DFT results

PBE predicts that V_Mg× (site 3 of 3) in Mg₄SnSi₃N₈ (C2, monoclinic) (32-atom cell) has a net spin magnetisation per cell of 2 μB and a highest spin moment of any atom of 0.309 μB. WC predicts that a neutral B vacancy in YScB2O6 (R-3) (40-atom cell) has a net spin magnetisation per cell of 3 μB and a highest spin moment of any atom of 0.570 μB. PBE gives V_Si× (site 3 of 7) in GeSi₁₁ (Pmm2, orthorhombic) (24-atom cell) (remark: doubtful) a net spin magnetisation per cell of 0.219 μB and a highest spin moment of any atom of 0.022 μB. PBEsol gives Pb_Al in MgInAlO₄ (R3m, rhombohedral) (1 in 4) (remark: doubtful) a net spin magnetisation per cell of 0.120 μB and a highest spin moment of any atom of 0.017 μB. PBEsol gives Cl substituting for O (next to 1 Ti and 2 Zr) in ZrTiO4 (Pmc21) (1 in 16) a net spin magnetisation per cell of 1 μB and a highest spin moment of any atom of 0.206 μB. PBEsol gives Cr_Co in CoFe₂O₄ (Fd3̄m, cubic) (25% Cr) (remark: doubtful: differences from other cells or methods may come from unequal k-meshes, smearings or other settings) a net spin magnetisation per cell of 13.2 μB. PBE+D3(BJ) predicts that V_S× in MoSTe (P3̄m1, trigonal) (under -0.8% of biaxial strain in the (0001) plane (on the ordered crystal's own axes), 24-atom cell) (remark: doubtful) has a net spin magnetisation per cell of 0.124 μB and a highest spin moment of any atom of 0.036 μB. PBEsol gives P_Se in ordered CdS₀.₇₅Se₀.₂₅ (P3m1, trigonal) (25% P) (remark: doubtful: the moment doesn't fit the electron count, so bands are partly filled on this k-mesh) a net spin magnetisation per cell of 0.556 μB and a highest spin moment of any atom of 0.145 μB.